DFT results

Ba3SrO8 (space group Fmmm, orthorhombic) was studied in GGA-PBEsol (remark: doubtful: the cell and its end members may not have kept one structure), where its ΔH_mix relative to SrO2 (Immm) and BaO2 (Immm) equals 9.355 meV atom⁻¹.

BaSrO4 (space group Pmmm, orthorhombic) was studied in r²SCAN (remark: doubtful: two programs disagree under PBEsol), where its ΔH_mix relative to SrO2 (Immm) and BaO2 (Immm) equals 33.75 meV atom⁻¹.